Calculated properties

Ag2CdP2S6, neutral antisite phosphorus on the silver sublattice in a sheet, 33-atom cell, μ_i = μ_i(pure element) by r2SCAN+D4 → defect formation energy 2.47 eV
Cu2FeO9Sr3 [P-3, #147], neutral copper vacancy, 45-atom cell, μ_i = μ_i(pure element) by PBEsol → defect formation energy 3.62 eV
CaTi4O8 [R-3m], neutral O vacancy (site 2 of 2), 26-atom cell, from the pure elements by SevenNet-l3i5 (machine-learned potential) → defect formation energy 5.64 eV
GeI2SeSr4 [P2/m, #10], neutral selenium vacancy, 32-atom cell, μ_i = μ_i(pure element) by PBEsol → defect formation energy 4.39 eV
As2BGa [Fmm2, #42], neutral copper in an interstitial position, 32-atom cell, μ_i = μ_i(pure element) by PBEsol+D3(BJ) (remark: doubtful: it includes the strain energy of another functional's geometry) → defect formation energy 2.10 eV
CoPt2Zr [I4/mmm, #139], neutral antisite zirconium on the platinum sublattice, 36-atom cell, μ_i = μ_i(pure element) by r2SCAN → defect formation energy 1.59 eV
Pd3ZnO6 [Cmmm], neutral Pd vacancy (6-fold site), 40-atom cell, from the pure elements by PET-OMat-S (machine-learned potential) → defect formation energy 4.67 eV
Ga6AlSb7 [Cm], neutral Sb vacancy (site 2 of 7), 42-atom cell, from the pure elements by SG4 (remark: doubtful) → defect formation energy 2.41 eV
FeK3O9Ta2 [P-3m1, #164], neutral tantalum vacancy, 30-atom cell, μ_i = μ_i(pure element) by PBEsol (remark: doubtful: the cell isn't fully relaxed) → defect formation energy 15.77 eV
Ni9Si2Sb [P4/mmm], neutral Sb-on-Ni antisite (site 4 of 4), 48-atom cell, from the pure elements by r2SCAN+rVV10 → defect formation energy 3.14 eV
Au4Ba2MgSi3 [P-4m2, #115], neutral antisite magnesium on the silicon sublattice (4-fold site), 40-atom cell, μ_i = μ_i(pure element) by PBEsol → defect formation energy 0.05 eV
Cd2MgSe5Zn2 [R3m, #160], neutral selenium self-interstitial, 40-atom cell, μ_i = μ_i(pure element) by PET-OMAD-S (machine-learned potential) → defect formation energy 1.39 eV
trigonal Te [P3121, #152], neutral tellurium self-interstitial, 27-atom cell, μ_i = μ_i(pure element) by r2SCAN (remark: doubtful: it includes the strain energy of another functional's geometry) → defect formation energy 3.00 eV
CdMg4ZnO6 [Cm], neutral O vacancy (next to 1 Cd and 3 Mg), 36-atom cell, from the pure elements by PBEsol → defect formation energy 4.48 eV
CrIrTi2 [P4/mmm, #123], neutral antisite titanium on the iridium sublattice, 32-atom cell, μ_i = μ_i(pure element) by PBEsol → defect formation energy 2.36 eV
MoS3SeTa [P-3m1, #164], neutral molybdenum vacancy, 36-atom cell, μ_i = μ_i(pure element) by MACE-MPA-0 (machine-learned potential) (remark: doubtful: it includes the strain energy of another functional's geometry) → defect formation energy 5.44 eV
Ni4P2Zr [P42/mnm, #136], neutral antisite nickel on the phosphorus sublattice, 28-atom cell, μ_i = μ_i(pure element) by r2SCAN → defect formation energy 2.98 eV
BiCa2O6Ta [R-3, #148], neutral oxygen self-interstitial, 30-atom cell, μ_i = μ_i(pure element) by optB88-vdW (remark: doubtful: it includes the strain energy of another functional's geometry) → defect formation energy 0.09 eV
BMg3N3 [P4/mmm, #123], neutral magnesium vacancy (4-fold site), 56-atom cell, μ_i = μ_i(pure element) by HSE06 (remark: doubtful: it includes the strain energy of another functional's geometry) → defect formation energy 5.31 eV
ordered Si3.5Ge1.5C2 [R3, #146], neutral silicon vacancy (next to 1 C), 42-atom cell, μ_i = μ_i(pure element) by HSE06 (remark: doubtful: it includes the strain energy of another functional's geometry) → defect formation energy 2.39 eV
Ca2Pb [Pnma, #62], neutral calcium vacancy (13-fold site), in the lead-rich limit, using a cell of 24 atoms by HSE06 (remark: doubtful: it includes the strain energy of another functional's geometry) → defect formation energy 0.82 eV
Ge8Si3Sn [Pm, #6], neutral silicon vacancy (site 3 of 3), 24-atom cell, μ_i = μ_i(pure element) by PET-MAD-S 1.6 (machine-learned potential) → defect formation energy 2.61 eV
As4Sc5Se [I4/m, #87], neutral scandium vacancy (next to 5 As and 1 Se), 30-atom cell, μ_i = μ_i(pure element) by PET-OMAD-S (machine-learned potential) → defect formation energy 4.10 eV
NaY3SiS7 [P63], neutral Na interstitial, 24-atom cell, from the pure elements by PET-OMat-S (machine-learned potential) → defect formation energy 1.16 eV
AgCuPt2Sc4 [R-3m, #166], neutral platinum vacancy, 32-atom cell, μ_i = μ_i(pure element) by BEEF-vdW (remark: doubtful: it includes the strain energy of another functional's geometry) → defect formation energy 3.35 eV
AlGa3P3Sb [Amm2, #38], neutral antisite antimony on the aluminum sublattice, 32-atom cell, μ_i = μ_i(pure element) by SG4 (remark: doubtful: it includes the strain energy of another functional's geometry) → defect formation energy 2.30 eV
HfN3Ti2 [P-1, #2], neutral antisite hafnium on the titanium sublattice (site 2 of 2), 24-atom cell, μ_i = μ_i(pure element) by MACE-MPA-0 (machine-learned potential) → defect formation energy 0.06 eV
HfFe4Pd [F-43m], neutral Fe vacancy, 24-atom cell, from the pure elements by r2SCAN → defect formation energy 1.72 eV
CoNa4O4 [P-1, #2], neutral sodium vacancy (site 1 of 4), 36-atom cell, μ_i = μ_i(pure element) by r2SCAN (remark: not the ground state) → defect formation energy 3.45 eV
C5Ta2WZr2 [Cm, #8], neutral zirconium vacancy (site 1 of 2), 30-atom cell, μ_i = μ_i(pure element) by PBEsol → defect formation energy 5.86 eV
Ca6InO8 [Fm-3m, #225], neutral antisite indium on the calcium sublattice, 30-atom cell, μ_i = μ_i(pure element) by r2SCAN → defect formation energy 1.13 eV
AgPd3Zn [C2/m, #12], neutral carbon in an interstitial position, 30-atom cell, μ_i = μ_i(pure element) by r2SCAN → defect formation energy 1.88 eV